RPBE on r2SCAN geometries predicts that Ta_Nb substitutional defect in amorphous Ni₆₀Nb₄₀ (mean over sites) (remark: the same calculation in r2SCAN missed its lab check; a learned potential made the glass; only 2 sites gave a value; sites were chosen for an easy hop of the host's atom) has an activation energy of the vacancy hop relative to Nb's own (barrier difference less binding) of 0.11 eV.